Calculated properties

* clean Ir(111) surface, Ta atom (bonded to 5 Cl, and to 3 Ir of the surface) of intact adsorbed TaCl5, surface coverage 0.98 nm⁻²: r2SCAN+rVV10 length of the shortest tantalum–chlorine bond 2.33 Å, longest Ta-Cl bond distance 2.56 Å, shortest adsorbate–surface Ta–Ir distance 2.51 Å, longest adsorbate–surface Ta–Ir bond 2.91 Å, z coordinate relative to the highest non-hydrogen atom of the slab without adsorbate 2.3 Å
* bare RuAl(110), Ta atom (in Cl4Ta; bonded to 4 Cl, and to 2 Ru and 2 Al of the surface) of reacted TaCl5 (split into Cl4Ta (on Al and Ru) and Cl (on Al and Ru)), coverage 1.00 per nm²: r2SCAN+rVV10 (remark: other products may be lower) length of the shortest tantalum–chlorine bond 2.31 Å, longest Ta-Cl bond distance 2.65 Å, shortest adsorbate–surface Ta–Ru distance 2.49 Å, longest adsorbate–surface Ta–Ru bond 2.62 Å, shortest adsorbate–surface Ta–Al distance 3.09 Å, longest adsorbate–surface Ta–Al bond 3.11 Å
* hydroxylated monoclinic HfO2(-111), with 2.3 terminal OH and 2.3 bridging OH per nm², Ta atom (in Cl4Ta; bonded to 4 Cl, and to 2 O of the surface) of the adsorbed product of the step O-H* + TaCl5 → O-TaCl4* + HCl, coverage 0.76 per nm²: r2SCAN+rVV10 (remark: the product may have lower forms) length of the shortest tantalum–chlorine bond 2.32 Å, longest Ta-Cl bond distance 2.49 Å, shortest adsorbate–surface Ta–O distance 1.81 Å, longest adsorbate–surface Ta–O bond 2.10 Å, z coordinate relative to the highest non-hydrogen atom of the slab without adsorbate 1.0 Å